orthorhombic RuB2(001)/tetragonal ScVO4(101) stack by r2SCAN+rVV10 with HSE06 band edges (remark: this method failed a lab check: a barrier's change between two metals on one substrate) → Schottky barrier to the conduction band 0.367 eV, Schottky barrier to the valence band 3.77 eV
Pnma Pd3B(001) on Pm-3m HfRu(110) by r2SCAN+rVV10 → separation work 4.24 J/m², shortest nearest-neighbor distance across the interface 2.05 Å, interfacial contact potential 0.482 eV
Sc4In2O9 [P-3c1] by r²SCAN → ΔE_f -3.15 eV atom⁻¹
P63/mmc BN(0001) on R3m MoS2(0001) by r2SCAN+rVV10 → separation work 0.368 J/m², shortest nearest-neighbor distance across the interface 3.32 Å, interface dipole (ID) -0.207 eV
Im-3m W(110) on I4/mmm OsAl2(101), fit 3 by r2SCAN+rVV10 (remark: this method failed a lab check: work of separation) → separation work 4.10 J/m²
P63/mmc Ti2InN(0001) on R-3m KLuS2(0001) by r2SCAN+rVV10 → shortest nearest-neighbor distance across the interface 3.59 Å, interface dipole (ID) 2.93 eV
R-3c IrF3(10-14) on Pm-3m BaSnO3(110) by r2SCAN+rVV10 → separation work 2.91 J/m², shortest nearest-neighbor distance across the interface 1.97 Å, interface dipole (ID) 2.10 eV
Be on Ga2AsP(110) by r2SCAN with HSE06 band edges (remark: this method failed a lab check: a barrier's change between two contacts on one III–V crystal; this method failed a lab check: a barrier's change between two nitrides or other such compounds on Si or Ge) → Schottky barrier to the conduction band 1.01 eV, Schottky barrier to the valence band 0.796 eV
CuZn(110)/TaN(10−10) (tungsten carbide type) by r2SCAN+rVV10 → ideal work of separation (W_sep) 1.78 J/m², effective work of adhesion min(W_sep, 2γ_metal) 1.78 J/m², equilibrium contact angle 84.2 deg, equilibrium interfacial distance d_0 2.00 Å
monoclinic TaAs2(20-1) on top of cubic V3Si(100) by r2SCAN+rVV10 → separation work 3.11 J/m², shortest nearest-neighbor distance across the interface 2.31 Å, interfacial contact potential 1.72 eV
a-Al0.5Zr0.5O1.07N0.46–GaN interface by r2SCAN with hybrid band edges (remark: a learned potential made the glass; this method failed a lab check: barrier for electrons) → electron barrier height 1.13 eV
antiperovskite Na3OCl(100) on top of cubic PbSe(100) by r2SCAN+rVV10 with HSE06 band edges → valence band offset (Na3OCl relative to PbSe) -2.36 eV, conduction band offset (Na3OCl relative to PbSe) 0.991 eV
Hf2Te [P6_3/mmc] by r²SCAN → theoretical density 11.41 g cm⁻³, energy relative to competing phases 85 meV/atom, E_coh per atom 5.49 eV atom⁻¹, density of states at the Fermi level 0.35 per eV per atom
Cu3Au(111)/β-NaFeO2-type LiGaO2(010) by r2SCAN+rVV10 (remark: this method failed a lab check: a work of adhesion's change between two substrates) → ideal work of separation (W_sep) 1.12 J/m², effective work of adhesion min(W_sep, 2γ_metal) 1.12 J/m², equilibrium contact angle 108 deg
fcc Ag(111) on top of orthorhombic RbO(011) by r2SCAN+rVV10 (remark: this method failed a lab check: work of separation) → separation work 0.450 J/m²
rhombohedral Cs2O(10-14) on top of triclinic Nb2Se9(001) by r2SCAN+rVV10 → separation work 0.411 J/m², shortest nearest-neighbor distance across the interface 3.60 Å, interface dipole (ID) -3.53 eV